rev-vdW-DF2 predicts that the reaction Si3H8* → SiH3SiH2SiH2* + H* on Si-terminated tetragonal WSi2(112) has a length of the breaking Si-H bond in the transition state of 1.63 Å, a rigid-slab imaginary frequency at the first-order saddle point, given as a positive number of 188 cm⁻¹, a net Bader charge of the adsorbate at the transition state of -0.24 e and a zero-point energy correction to the forward activation energy of -0.08 eV.

DFT (PBEsol) gives rutile TiO$_2$ codoped with 1 Al_Ti and 1 Cl_O per 8 f.u. (single-domain Cm phase, lowest-energy configuration sampled, clamped at its stress-free lattice, 0 K, parent rutile axes ordered a ≤ b) (remark: the same calculation in r2SCAN+rVV10 missed its lab check; the cell is polar, so this may be a frozen ferroelectric's response; undoped rutile TiO2 comes out much too soft) a static relative permittivity ε$_r$ (lowest principal value) of 28.5, a principal static dielectric constant ε$_2$ (ε$_1$ ≤ ε$_2$ ≤ ε$_3$) of 84.8 and a static dielectric constant κ along the highest-permittivity principal axis of 94.0.